At the r²SCAN+rVV10 level, the tetragonal HfSiO4(110)/tetragonal AgLaOS(001) interface shows a shortest distance across of 2.23 Å and an interface dipole of -0.0475 eV.
At the r²SCAN+rVV10 level, the cubic LaSe(100)/cubic BeS(100) interface shows a shortest distance across of 2.20 Å and an interface dipole of -1.05 eV.
At the r²SCAN+rVV10 level, the rhombohedral PdCoO2(01-12)/hexagonal AlN(0001)A interface, lattice match 2 shows a shortest distance across of 1.83 Å and an interface dipole of -1.04 eV.
According to r²SCAN+rVV10, Fm-3m Cu(100) on R-3m CaGa2As2(10-14) has a shortest distance across of 2.35 Å and an interface dipole of 1.02 eV.
At the r²SCAN+rVV10 level, the cubic Nb3Au(100)/orthorhombic Sb2Se3(100) interface shows a shortest distance across of 2.50 Å and an interface dipole of -0.870 eV.
At the r²SCAN+rVV10 level, P42/mnm MoO2(101) on Fm-3m SrCl2(111) shows a shortest distance across of 2.36 Å and an interface dipole of -0.473 eV.
According to r²SCAN+rVV10, the HfO2(110) (Pca2_1)/SiO2(100) (I-42d) interface, lattice match 2 has a shortest distance across of 1.62 Å.
At the r²SCAN+rVV10 level, Fm-3m Rh(100) on I4/mmm Sr3Ti2O7(001) shows a shortest distance across of 2.18 Å and an interface dipole of 3.21 eV.
At the r²SCAN+rVV10 level, the orthorhombic NiB(110)/cubic BaO(100) interface shows a shortest distance across of 1.98 Å and an interface dipole of 2.83 eV.
According to r²SCAN+rVV10, I4/mmm TiAl3(001) on F-43m NbFeSb(100) has a shortest distance across of 2.38 Å and an interface dipole of 0.698 eV.
At the r²SCAN+rVV10 level, the hexagonal La(0001)/trigonal SrMg2Sb2(0001) interface shows a shortest distance across of 3.27 Å and an interface dipole of 0.194 eV.
At the r²SCAN+rVV10 level, the tetragonal Y2BiO2(101)/rhombohedral Al4C3(0001) interface shows a shortest distance across of 1.87 Å and an interface dipole of -0.537 eV.
According to r²SCAN+rVV10, the hexagonal Nb3Se4(10-10)/SiO2(001) (I-42d) interface has a shortest distance across of 2.28 Å and an interface dipole of -4.57 eV.
At the r²SCAN+rVV10 level, Fm-3m HgF2(100) on F-43m AlSb(100) shows a shortest distance across of 1.70 Å.
According to r²SCAN+rVV10, the cubic LiGa(110)/tetragonal ZnSnSb2(110) interface has a shortest distance across of 2.50 Å and an interface dipole of -0.220 eV.
According to r²SCAN+rVV10, the cubic NbN(100)/rhombohedral InGaZnO4(11-20) interface has a shortest distance across of 2.03 Å and an interface dipole of -0.906 eV.
At the r²SCAN+rVV10 level, the cubic Al(110)/orthorhombic V2MoO8(010) interface shows a shortest distance across of 1.87 Å and an interface dipole of -1.83 eV.
At the r²SCAN+rVV10 level, the cubic NdSe(100)/hexagonal SrAs(10-10) interface shows a shortest distance across of 2.97 Å and an interface dipole of 0.183 eV.
At the r²SCAN+rVV10 level, the cubic TiN(100)/tetragonal BaHfN2(001) interface, lattice match 2 shows a shortest distance across of 2.93 Å and an interface dipole of 0.915 eV.
At the r²SCAN+rVV10 level, the hexagonal Ti5Si3(0001)/tetragonal TeO2(110) interface shows a shortest distance across of 1.74 Å and an interface dipole of -0.649 eV.
At the r²SCAN+rVV10 level, the cubic Pd(111)/cubic ZnAl2S4(110) interface, lattice match 2 shows a shortest distance across of 2.24 Å and an interface dipole of 0.365 eV.
According to r²SCAN+rVV10, the cubic Mg2Si(111)/rhombohedral LaAlO3(01-12) interface, lattice match 3 has a shortest distance across of 1.89 Å.
According to r²SCAN+rVV10, the hexagonal TaSi2(10-10)/cubic GaAs(110) interface has a shortest distance across of 2.44 Å and an interface dipole of -0.861 eV.
According to r²SCAN+rVV10, the cubic Pt(110)/monoclinic Ca3WO6(010) interface has a shortest distance across of 2.00 Å and an interface dipole of 1.03 eV.
According to r²SCAN+rVV10, the orthorhombic NiSi(001)/monoclinic CaGa4O7(110) interface has a shortest distance across of 1.68 Å and an interface dipole of 0.725 eV.
According to r²SCAN+rVV10, the hexagonal AuSn(0001)/cubic SrTiO3(110) interface has a shortest distance across of 2.09 Å and an interface dipole of 0.280 eV.
According to r²SCAN+rVV10, the monoclinic Pt3Si(11-1)/orthorhombic SnWO4(010) interface has a shortest distance across of 2.62 Å and an interface dipole of 0.958 eV.
According to r²SCAN+rVV10, Fm-3m ZrB12(100) on F-43m AlP(110) has a shortest distance across of 1.95 Å and an interface dipole of 0.000597 eV.
According to r²SCAN+rVV10, the cubic Co2MnSi(111)/trigonal La2O2S(0001) interface has a shortest distance across of 1.83 Å and an interface dipole of 1.40 eV.
At the r²SCAN+rVV10 level, the hexagonal Pt2B(0001)/orthorhombic Si2CN4(100) interface shows a shortest distance across of 2.08 Å and an interface dipole of -0.274 eV.
At the r²SCAN+rVV10 level, the cubic Ag(111)/trigonal MgI2(0001) interface, lattice match 2 shows a shortest distance across of 3.25 Å and an interface dipole of 0.964 eV.
At the r²SCAN+rVV10 level, the cubic Cu(100)/tetragonal HgCdTe2(001) [zincblende (100)] interface shows a shortest distance across of 2.55 Å and an interface dipole of 0.255 eV.